compound, space group, system, theory, remark, result
YbPdCu4, F-43m, "Ca substituting for Yb, 1 in 4", SOGGA11, -, N(E) within ~0.4 eV of E_F 0.324 states/eV per atom
Ti₄Co₇Ge₆ (titanium cobalt germanide), Im3̄m, "Ge-site As (AsGe), site fraction 1/12", PBEsol, -, N(E) within ~0.4 eV of E_F 0.805 states/eV per atom
Rh-Sn compound RhSn₂, I4/mcm, "Rh-site Zr (ZrRh), site fraction 1/8", MS1, -, N(E) within ~0.4 eV of E_F 0.421 states/eV per atom
HfZr5TiN7, Cm, "P substituting for N (site 2 of 7), 1 in 21", v2-sregTM, -, N(E) within ~0.4 eV of E_F 0.354 states/eV per atom
MnGaGe (manganese gallium germanide), P4/nmm, "Ga-site In (InGa), site fraction 1/8", PBEsol, -, N(E) within ~0.4 eV of E_F 0.587 states/eV per atom; spin polarization P close to the Fermi level -38.20 %; net spin magnetisation per cell 13.55 Bohr magnetons; highest spin magnetic moment among all atomic sites 1.894 Bohr magnetons
La₂TiIr₄Ge₃ (lanthanum titanium iridium germanide), P4̄m2, "neutral Ge vacancy (VGe) (4-fold site), 30 atoms per supercell", r2SCAN+SOC, "doubtful: the average over energy may be far from the value at the Fermi level itself, and can even change the other way", N(E) within ~0.4 eV of E_F 0.566 states/eV per atom
InCu₃O₂ (indium copper oxide), Pccm, "neutral Cu on the In site (CuIn), 24 atoms per supercell", vdW-DF, -, N(E) within ~0.4 eV of E_F 0.160 states/eV per atom
Zr₄HfSe₇Te₃, P3m1, "neutral Se vacancy (VSe) (site 2 of 7), 45 atoms per supercell", rVV10, -, N(E) within ~0.4 eV of E_F 0.372 states/eV per atom
Y-Pt-Zn compound Y₃Pt₂Zn₉, C2/m, "neutral Y vacancy (VY) (next to 2 Pt and 14 Zn), 28 atoms per supercell", r2SCAN, -, N(E) within ~0.4 eV of E_F 0.436 states/eV per atom
D024 Pt₃Zr, P6₃/mmc, "Zr-site Y (YZr) (site 2 of 2), site fraction 1/8", HISS, -, N(E) within ~0.4 eV of E_F 0.222 states/eV per atom
Ca-Bi compound CaBi, P4/mmm, "neutral Bi interstitial (Biᵢ), 32 atoms per supercell", r2SCAN, -, N(E) within ~0.4 eV of E_F 0.292 states/eV per atom
IrCo3Ag3Cu, P-4m2, "neutral Co-on-Ag antisite (next to 4 Ag, 4 Co and 4 Ir), 32-atom cell", PBEsol, -, N(E) within ~0.4 eV of E_F 1.082 states/eV per atom; spin polarization P close to the Fermi level -63.35 %; net spin magnetisation per cell 26.22 Bohr magnetons; highest spin magnetic moment among all atomic sites 1.839 Bohr magnetons